one W atom adsorbed on the Al(111) slab with an applied equibiaxial tensile strain of 3% by r²SCAN+rVV10 (remark: functionals disagree on its spin) → closest Al separation at the diffusion saddle point (lowest-barrier hop) 2.43 Å, elevation above the unadsorbed surface's outermost atom at the activated state of the easiest hop 1.55 Å, magnitude of the adatom's Hirshfeld magnetic moment (spin only) at the easiest hop's transition state 2.02 μ_B
F_1 on clean NiAl(110) by r²SCAN+rVV10 → closest Al separation at the diffusion saddle point (lowest-barrier hop) 1.74 Å, elevation above the unadsorbed surface's outermost atom at the activated state of the easiest hop 1.57 Å, Bader charge in the transition state (TS) of the easiest hop -0.92 e, magnitude of the adatom's Hirshfeld magnetic moment (spin only) at the easiest hop's transition state 0.00 μ_B